First-principles data

With DFT-PBEsol, we obtain for SnAlCu [F-43m] a formation energy of -0.08 eV/atom.